Computed values

At the GGA-PBEsol level, orthorhombic Bi2SbS4 in Imma (+2% strain along [100], no Poisson relaxation) shows a D(E) averaged from about 0.4 eV below to about 0.4 eV above EF of 0.340 states/eV per atom, a strain energy of 2.208 meV atom⁻¹ and a σ (uniaxial, tension positive) of 1.356 GPa.
According to SCAN+rVV10, monoclinic Pd4AgAu2 in C2 (Imm2 atomic arrangement) has a D(E) averaged from about 0.4 eV below to about 0.4 eV above EF of 1.016 states/eV per atom.
At the DFT-LDA level, monoclinic Sc5SiSe4S in C2/m shows a D(E) averaged from about 0.4 eV below to about 0.4 eV above EF of 0.255 states/eV per atom.
According to HSE, cubic RhPdIn2 in Fm-3m (remark: doubtful) has a D(E) averaged from about 0.4 eV below to about 0.4 eV above EF of 0.459 states/eV per atom.
According to r²SCAN, monoclinic HfZr2TiN4 in C2 has a D(E) averaged from about 0.4 eV below to about 0.4 eV above EF of 0.353 states/eV per atom.
At the HSE level, tetragonal Mg3NbIr4 in I41/amd shows a D(E) averaged from about 0.4 eV below to about 0.4 eV above EF of 0.239 states/eV per atom.
According to HSE, trigonal GeSi10C5 in P3m1 (at 4 GPa) has a D(E) averaged from about 0.4 eV below to about 0.4 eV above EF of 0.185 states/eV per atom.
According to vdW-DF-cx, orthorhombic NbWPt2Te8 in Pmm2 has a D(E) averaged from about 0.4 eV below to about 0.4 eV above EF of 0.489 states/eV per atom.
According to DFT-LDA, Ga3Al5N7As in P3m1 has a D(E) averaged from about 0.4 eV below to about 0.4 eV above EF of 0.075 states/eV per atom.
According to r²SCAN, hexagonal Zr3TiSb4 in P-6m2 (P-6m2 ordering, 0% unlike pairs) has a D(E) averaged from about 0.4 eV below to about 0.4 eV above EF of 0.557 states/eV per atom and an energy difference ΔE with respect to the P3m1 ordered configuration of 0.804 meV atom⁻¹.
At the r²SCAN level, tetragonal Zr4NiGe in P4/mcc (at 6 GPa) shows a D(E) averaged from about 0.4 eV below to about 0.4 eV above EF of 0.924 states/eV per atom.
At the optB88-vdW level, As8Te3 in R-3m shows a D(E) averaged from about 0.4 eV below to about 0.4 eV above EF of 0.176 states/eV per atom.
At the DFT-LDA level, monoclinic AgPAsN in C2 (C2 ordering, 50% unlike pairs) (remark: doubtful: the cells may differ in a second way, such as a distortion that only some of them made, so their differences needn't come from the stated change) shows a D(E) averaged from about 0.4 eV below to about 0.4 eV above EF of 0.245 states/eV per atom.
At the GGA-PBEsol level, monoclinic V4AgAuS8 in Cm (at 3 GPa) shows a D(E) averaged from about 0.4 eV below to about 0.4 eV above EF of 0.568 states/eV per atom.
At the rev-vdW-DF2 level, trigonal Ti2VSnSe8 in P3m1 shows a D(E) averaged from about 0.4 eV below to about 0.4 eV above EF of 0.470 states/eV per atom, a near-EF spin polarization of 32.80 % and a largest on-site spin moment of 1.229 μB.
At the LDA+U level, orthorhombic FeBi2O6 in Pnnm (at 20 GPa) shows a D(E) averaged from about 0.4 eV below to about 0.4 eV above EF of 0.287 states/eV per atom, a near-EF spin polarization of 13.89 % and a largest on-site spin moment of 3.624 μB.